{"compound": "Zr6Os7Si5", "space_group": "Imm2", "method": "GGA-PBE", "net magnetization [Bohr magnetons per atom]": 0.00}
{"compound": "molybdenum beryllium boride MoBeB", "space_group": "P63/mmc", "method": "r2SCAN meta-GGA", "net magnetization [Bohr magnetons per atom]": 0.00}
{"compound": "Li4Fe2Ti2O9", "space_group": "Cmmm", "method": "r2SCAN+U", "net magnetization [Bohr magnetons per atom]": 0.00}
{"compound": "lead tetrafluoride", "space_group": "I4/mmm", "method": "r2SCAN+rVV10", "net magnetization [Bohr magnetons per atom]": 0.00}